Simulation summary

- CoFe₃Mn₄V₄Ti₄ (I4mm): SevenNet-0 (machine-learned potential) shear modulus (Hill average) 19.97 GPa, Young's modulus (Hill average) 58.00 GPa, highest zone-centre vibration of the computed cell 356.6 cm⁻¹, energy of mixing from TiVMnFe and TiVMnCo in the P4mm structure 7.838 meV/atom, Poisson's ratio (Hill average) 0.452, longitudinal speed of sound in a polycrystal 5.667 km/s